Calculated properties

Crystal, Space group, Case, Theory, Result
Ta6Fe7, R-3m, -, "r2SCAN+rVV10, from the optical spectrum", "ωp,intra 2.23 eV"
bcc SF6, Im-3m, -, the Bethe-Salpeter equation for an X-ray absorption spectrum (on r2SCAN's bands), σ_abs at the first F K-edge XAS peak (BSE) 2.91 Mb
Sr2NiSi (strontium nickel silicide), R3m, -, "r2SCAN, from the optical spectrum", "ωp,intra 3.20 eV"
SrLu2S4, Pnma, -, r2SCAN+rVV10, calculated VBM–CBM gap 2.09 eV
CuSc5S8, F-43m, -, r²SCAN, volume per atom 21.1 Å³/atom
Ni-Zn-Al compound NiZnAl4, I4/mcm, "(114) surface, treated as non-magnetic", r²SCAN, surface energy γ 1.29 J/m²
Zr3Ni6Al2, Im-3m, -, r²SCAN, net magnetization 0.00 μB per atom
Er-Rh-In compound ErRhIn, P-62m, (30-32) surface, r²SCAN, surface energy γ 1.26 J/m²